## (11$\bar{2}$0)-oriented AlBAs$_{2}$ surface in No. 160, film thickness 16.4 Å
PW91 results
ionization potential: 4.55 eV

## HgZnSeTe in P3m1, (11-20) surface, 6.4 Å film
r2SCAN+D4 results
ionization potential: 5.62 eV

## Si4SeS7, sheet
DFT (PBE) results
remark: doubtful
ionization potential: 6.42 eV

## (11$\bar{2}$0)-oriented KO$_{3}$Cl phase II surface, film thickness 14.3 Å
DFT (PBEsol) results
ionization potential: 6.41 eV

## GeSb2SeTe3 in R3m, sheet, 2 layers
r2SCAN+rVV10 results
remark: doubtful: the smearing may have much effect on the result
ionization potential: 4.14 eV

## 2H-SiC in P63mc, (10-10) surface, 13.3 Å film, hydrogen-capped
hybrid DFT (HSE06) results
ionization potential: 5.53 eV

## BiPO4 in Cmcm, (001) surface, 3.6 Å film
DFT (PBEsol) results
ionization potential: 7.10 eV

## (11$\bar{2}$0)-oriented ZnGeN$_{2}$ surface in No. 156, film thickness 4.8 Å
DFT (PBEsol) results
ionization potential: 5.64 eV

## (010)-oriented gamma-AlH$_{3}$ surface, film thickness 3.7 Å
HSE03 results
ionization potential: 6.79 eV

## InBi, (110)-cut slab, roughly 10 Å in thickness, outermost Bi sites occupied by As
hybrid DFT (HSE06) results
ionization potential: 4.86 eV

## (001)-oriented BaGeO$_{3}$ surface in No. 19, film thickness 12.8 Å
DFT (PBEsol) results
ionization potential: 5.30 eV

## (010)-oriented GeSiN$_{2}$O surface in No. 9, film thickness 8.5 Å
DFT-LDA results
ionization potential: 6.77 eV

## (11$\bar{2}$0)-oriented ordered AlP$_{0.5}$As$_{0.5}$ surface in No. 160, film thickness 5.9 Å
DFT-LDA results
ionization potential: 5.63 eV

## (11$\bar{2}$0)-oriented GaAlAsSb surface in No. 156, film thickness 4.2 Å
DFT-LDA results
ionization potential: 5.61 eV

## MgZnO2 in Pmc21, (010) surface, 11.2 Å film
DFT (PBEsol) results
ionization potential: 5.20 eV

## (001)-oriented Cs$_{2}$O surface in No. 58, film thickness 8.4 Å
DFT (PBEsol) results
ionization potential: 1.47 eV